DFT results

With LAK on r2SCAN geometries, we obtain for a Ga atom (bonded to 4 O; 3.65 Å from the defect) at an O vacancy holding one H (charge -1; as H on metal; the missing O was bonded to 3 Ga; nearest metals Ga at 2.1 Å, Ga at 2.2 Å, Ga at 2.3 Å, Ga at 3.1 Å and Ga at 3.7 Å) in amorphous oxide of In and Ga in the atomic ratio 1:5 (remark: such values missed their lab check; a learned potential made the glass; metals trap two of the electrons, and in HSE06 such forms are almost never as stable as charge +1; includes a lasting rearrangement of the glass) a quadrupole coupling C_Q of ⁷¹Ga of -16.8 MHz.

Calculations on a Ga atom (bonded to 4 O; 3.31 Å from the defect) at an O vacancy holding one H (charge +1; as H on metal; the missing O was bonded to 2 Ga and 1 Zn; nearest metals Ga at 1.8 Å, Ga at 1.9 Å, Zn at 2.6 Å, Zn at 3.0 Å and Zn at 3.2 Å) in InGaZnO$_{4}$ in a low-density amorphous state at 5.24 g/cm³ with HSE06 on r2SCAN geometries (remark: such values missed their lab check; a learned potential made the glass) yield a quadrupole coupling C_Q of ⁷¹Ga of -5.9 MHz.

Calculations on a Ga atom (bonded to 4 O; to 5 O without the defect; 3.34 Å from the defect) at interstitial H (charge +1; as a hydroxyl; nearest metals In at 2.7 Å, Ga at 2.9 Å, In at 2.9 Å, Ga at 3.2 Å and Ga at 3.3 Å) in amorphous mixed oxide of indium, gallium and zinc in the atomic proportions 1:2:1 with LAK on r2SCAN geometries (remark: such values missed their lab check; a learned potential made the glass; includes a lasting rearrangement of the glass; the sign means little, as η is near 1) yield a quadrupole coupling C_Q of ⁷¹Ga of 17.5 MHz.

Calculations on a Ga atom (bonded to 4 O; 2.81 Å from the defect) at an O vacancy holding one H (charge +1; as H on metal; the missing O was bonded to 1 In and 2 Ga; nearest metals Ga at 1.8 Å, In at 2.1 Å, Ga at 2.8 Å, Ga at 3.2 Å and Ga at 3.2 Å) in amorphous mixed oxide of indium, gallium and zinc in the atomic proportions 1:3:2 with LAK on r2SCAN geometries (remark: such values missed their lab check; a learned potential made the glass) yield a quadrupole coupling C_Q of ⁷¹Ga of -10.3 MHz.

Calculations on a Ga atom (bonded to 5 O at 1.85 to 1.98 Å) in non-crystalline Ga$_{2}$O$_{3}$ (defect-free, quenched sample 2) with HSE06 on r2SCAN geometries (remark: such values missed their lab check; a learned potential made the glass) yield a quadrupole coupling C_Q of ⁷¹Ga of -6.6 MHz.

Calculations on a Ga atom (bonded to 4 O; 3.21 Å from the defect) at an O vacancy holding two H (charge 0; as two H on metals; the missing O was bonded to 1 In and 2 Ga; nearest metals Ga at 2.1 Å, Ga at 2.4 Å, In at 2.5 Å, Ga at 2.9 Å and Ga at 3.3 Å) in amorphous mixed oxide of indium, gallium and zinc in the atomic proportions 1:4:1 with r2SCAN (remark: such values missed their lab check; a learned potential made the glass) yield a quadrupole coupling C_Q of ⁷¹Ga of 16.8 MHz and a field-gradient asymmetry η of 0.53.

Calculations on a Ga atom (bonded to 4 O at 1.84 to 1.88 Å) in amorphous mixed oxide of indium, gallium and zinc in the atomic proportions 1:1:2 (defect-free, quenched sample 4) with r2SCAN (remark: such values missed their lab check; a learned potential made the glass) yield a quadrupole coupling C_Q of ⁷¹Ga of -10.7 MHz and a field-gradient asymmetry η of 0.82.

With LAK on r2SCAN geometries, we obtain for a Ga atom (neighbours O at 1.86, 1.87 and 1.88 Å; H at 1.57 Å; nearest metal Zn at 3.14 Å; 1.57 Å from the defect) at interstitial H (charge -1; as H on metal; nearest metals Ga at 1.6 Å, Ga at 2.4 Å, Zn at 2.5 Å, Zn at 3.0 Å and In at 3.5 Å) in amorphous mixed oxide of indium, gallium and zinc in the atomic proportions 2:2:1 (remark: such values missed their lab check; a learned potential made the glass; usually not the lowest form at this charge; includes a lasting rearrangement of the glass) a quadrupole coupling C_Q of ⁷¹Ga of -17.0 MHz and a field-gradient asymmetry η of 0.70.